crystal	space group	case	expt.	method	remark	result
chromium(III) oxide chloride (CrOCl)	-	2D sheet, +1% uniaxial strain in its plane, at right angles to a shortest lattice vector, other dimensions held	-	r2SCAN	-	IP 6.58 eV
β-moly disilicide	P6₂22	+1.5% uniaxial strain along [0001]	-	mBJ	doubtful: the gap is so narrow that the bands may be crossed or inverted	calculated bandgap energy 0.13 eV
HgCd₅S₃Te₃	Cm	-	-	PET-MAD-S 1.6 (machine-learned potential)	-	bulk modulus K 46 GPa
B₃Al₄As₆Sb	Imm2	-	-	PET-MAD-S 1.6 (machine-learned potential)	-	heat of formation -0.15 eV atom⁻¹
TiNbCo₅Al intermetallic	Pmm2	-	-	r2SCAN	-	cell volume per atom 11.9 Å3/atom
Y2PdAg	Fm-3m	-	-	PET-OMat-S (machine-learned potential)	-	G_H 23.31 GPa; Young's modulus (Voigt–Reuss–Hill average) 63.46 GPa; elastic stiffness constant C11 96.95 GPa; elastic stiffness constant C12 66.08 GPa; elastic stiffness constant C44 30.72 GPa; Poisson's ratio (Voigt–Reuss–Hill average) 0.361
Na₂H₁₁PO₈	Pmn2₁	+3% uniaxial strain along [100]	-	rVV10	-	strain energy E_s 1.120 meV/atom; uniaxial stress σ (positive in tension) 1.254 GPa
ZrCo₇ intermetallic	P6̄m2	-	-	EAM (force field)	-	cell volume per atom 12.2 Å3/atom
Cd₂ZnS₂Se	I4mm	-	-	vdW-DF3-opt2	-	density of states within about 0.2 eV of the Fermi energy 0.185 states/eV per atom
As2Se3	C2/m	at 4.5 GPa	As2Se3 (amorphous) at ambient pressure: optical gap 1.7 eV (optical absorption edge)	PBEsol+D3	-	calculated bandgap energy 0.35 eV
MgPt2Al	P4/mmm	-	-	PBEsol	-	elastic stiffness constant C13 131.6 GPa; elastic stiffness constant C33 220.4 GPa; elastic stiffness constant C44 82.61 GPa; Poisson's ratio (Voigt–Reuss–Hill average) 0.312; v_L (polycrystal) 4.518 km s⁻¹; isotropic aggregate V_S 2.359 km s⁻¹
tin tantalum vanadium sulfide (SnTaVS₆)	P312	-	-	LDA	-	density of states within about 0.4 eV of the Fermi energy 0.503 states/eV per atom; spin polarization near E_F 43.63 %; highest spin moment of any atom 0.852 μB
strontium indium gold nitride (Sr₄In₃AuN₄)	I4mm	+0.75% biaxial strain in the (001) plane	-	MACE-MPA-0 (machine-learned potential)	-	strain energy E_s 0.742 meV/atom; average in-plane stress (σ_xx + σ_yy)/2 (tensile > 0) 0.752 GPa
RhIn3	Pnma	-	-	MACE-MPA-0 (machine-learned potential)	-	heat of formation -0.29 eV atom⁻¹
uranium diantimonide (USb₂)	P4/nmm	-	-	TASK	not the ground state	magnetic moment 0.69 μB per atom
Fe2CoGe	F-43m	-	-	PBEsol+DMFT	-	largest screened d-shell local moment in the paramagnetic phase 2.467 μB; max. instantaneous d moment 2.689 μB